Ta4Nb7Mo in I4/mmm was studied in SevenNet-l3i5 (machine-learned potential), where its average volume per atom equals 18 A^3/atom.